Y substituting for Hf in Hf4AlP (P4/mcc) (1 in 16) was studied in HISS, where its DOS near EF (about ±0.4 eV) equals 0.440 states/eV per atom.

Within PBEsol, germanium on the aluminum site (10-fold site) in delta-FeAl3Si2 (#60) (1/12 substitution) (remark: doubtful) is found to have a DOS near EF (about ±0.4 eV) of 0.261 states/eV per atom.

Within HISS, gold on the iridium site in Sr2CaLaIr (#123) (1/6 substitution) is found to have a DOS near EF (about ±0.4 eV) of 0.677 states/eV per atom.

Within r²SCAN, a neutral gold interstitial in AuAsTe4 (#12) (36-atom supercell) is found to have a DOS near EF (about ±0.4 eV) of 0.484 states/eV per atom.

Lithium on the copper site (next to 8 Al, 1 Cu and 5 Ir) in Ir2Ni3Cu3Al8 (#99) (1/6 substitution) was studied in HSE06, where its DOS near EF (about ±0.4 eV) equals 0.251 states/eV per atom.

Within HSE06, zinc on the iron site in Sr3Fe2GaO9 (#164) (1/6 substitution) is found to have a DOS near EF (about ±0.4 eV) of 0.056 states/eV per atom, a degree of spin polarisation around EF of 5.74 %, a net spin magnetic moment per cell of 15 μB and a maximum site-projected spin moment of 2.964 μB.

Within rVV10, 4Hb-TaS2 (P63/mmc) is found to have a DOS near EF (about ±0.4 eV) of 0.545 states/eV per atom.

Within TM, Ta8BiS15 (#160) is found to have a DOS near EF (about ±0.4 eV) of 0.480 states/eV per atom.

Within TM, a neutral silicon antisite on the magnesium site in Mg3RhAl3Si2 (#157) (54-atom supercell) is found to have a DOS near EF (about ±0.4 eV) of 0.336 states/eV per atom.

Within PBEsol, a neutral strontium monovacancy in SrLa2InN (#123) (30-atom supercell) is found to have a DOS near EF (about ±0.4 eV) of 0.673 states/eV per atom.

Within r²SCAN, Sr3AlO (#221) is found to have a DOS near EF (about ±0.4 eV) of 0.665 states/eV per atom.

Gallium on the platinum site in fluorite-type PtAl2 (#225) (1/16 substitution) was studied in PBEsol, where its DOS near EF (about ±0.4 eV) equals 0.369 states/eV per atom.

Within PBEsol, ordered RhNiAs0.5P0.5 (#99) is found to have a DOS near EF (about ±0.4 eV) of 0.232 states/eV per atom.

F substituting for N (next to 3 Mo and 2 Zr) in ZrMoN2 (P-6m2) (1 in 16) was studied in HISS, where its DOS near EF (about ±0.4 eV) equals 0.232 states/eV per atom.

Within mBEEF, a neutral magnesium antisite on the zinc site in Mg6ZnGa (#12) (32-atom supercell) is found to have a DOS near EF (about ±0.4 eV) of 0.375 states/eV per atom.

Within HSE06, a neutral zinc antisite on the titanium site in MgTi2Pt2CuZn2 (#115) (32-atom supercell) is found to have a DOS near EF (about ±0.4 eV) of 0.408 states/eV per atom.